## diantimony trioxide in Cmcm, no. 63
r2SCAN results
density: 4.75 g/cm³
energy above competing phases: 57 meV/atom
cohesive energy: 4.07 eV/atom
experiment: Sb2O3 (orthorhombic, Pccn): density = 5.7 g/cm³ (approximate); Sb2O3 (phase not stated): cohesive energy = 4.14 eV per atom (heats of formation)

## Ca4CdO5 in C2/m, no. 12
r2SCAN results
density: 2.48 g/cm³
energy above competing phases: 489 meV/atom
cohesive energy: 4.71 eV/atom

## Al38VN39 in Cm, no. 8
r2SCAN results
density: 3.30 g/cm³
energy above competing phases: 22 meV/atom
cohesive energy: 5.81 eV/atom

## spinel cobalt ferrite in Fd-3m, no. 227
r2SCAN+U results
density: 5.16 g/cm³
energy above competing phases: 11 meV/atom
experiment: density = 5.23 g/cm³

## vanadia in C2, no. 5
r2SCAN+rVV10 results
density: 3.76 g/cm³
energy above competing phases: 50 meV/atom
cohesive energy: 5.90 eV/atom
experiment: V2O5 (Pmmn): density = 3358 kg/m³, cohesive energy = 5.68 eV per atom (atomization enthalpy at 298 K, from measured heats, thermochemical cycle)

## ZnSc5GaAl4O16 in C2/m, no. 12
r2SCAN results
density: 4.22 g/cm³
energy above competing phases: 32 meV/atom
cohesive energy: 6.43 eV/atom

## lanthanum dioxymonocyanamide in P-3m1, no. 164
r2SCAN results
density: 4.99 g/cm³
energy above competing phases: -67 meV/atom
cohesive energy: 6.72 eV/atom

## LuScPd in I4_1/amd, no. 141
BEEF-vdW results
density: 8.25 g/cm³
states at Fermi level: 0.56 per eV per atom

## monoclinic strontium aluminate
r2SCAN results
density: 3.56 g/cm³
energy above competing phases: -7 meV/atom
cohesive energy: 6.23 eV/atom

## Zr5In7Ga5Sn3 in F222, no. 22
LDA results
density: 8.34 g/cm³
energy above competing phases: 18 meV/atom
states at Fermi level: 0.23 per eV per atom

## In4SiTe4 in Pa-3, no. 205
r2SCAN+rVV10 results
density: 5.76 g/cm³
energy above competing phases: 88 meV/atom
cohesive energy: 3.13 eV/atom

## RbCa23BiZr3O32 in Cm, no. 8
r2SCAN0 results
density: 3.80 g/cm³
energy above competing phases: 30 meV/atom